When a surface Zr atom (bonded to 6 O, and to Cl of the adsorbate; 1.5 Å below the adsorbate-free surface's top heavy atom; one of 2 alike) beside intact adsorbed TiCl4 on surface-hydroxylated m-ZrO₂(-111) (4.5 OH_br/nm²) (θ = 0.75 nm⁻²) is calculated with r2SCAN ΔSCF on r2SCAN+rVV10 geometries (remark: its lab check passed, but had no case like this; a bond of the surface opens; less sure for a transition metal in a compound), the core-level Zr 3d5/2 binding-energy shift (relative to the substrate's own line) is 0.15 eV, the initial-state part of the Zr 3d5/2 shift (relative to the substrate's own line) is 0.12 eV and the final-state (screening) part of the Zr 3d5/2 shift (relative to the substrate's own line) is 0.03 eV.
When a Zr atom (bonded to 3 N and 5 C, and to F of the surface) of intact adsorbed ZrCp(NMe2)3 on HfO₂(-111) (monoclinic, fluorinated, F coverage 18.3 nm⁻²) (θ = 0.76 nm⁻²) is calculated with r2SCAN ΔSCF on r2SCAN+rVV10 geometries (remark: not checked against measurements; the surface is metastable, as it has a lower form; partly dissociated, with a bond stretched by over 18%; a bond of the surface opens; less sure for a transition metal in a compound), the core-level Zr 3d5/2 binding-energy shift (relative to Zr bonded to 3 N and 5 C in gaseous ZrCp(NMe2)3) is 2.01 eV, the initial-state part of the Zr 3d5/2 shift (relative to Zr bonded to 3 N and 5 C in gaseous ZrCp(NMe2)3) is 2.79 eV and the final-state (screening) part of the Zr 3d5/2 shift (relative to Zr bonded to 3 N and 5 C in gaseous ZrCp(NMe2)3) is -0.78 eV.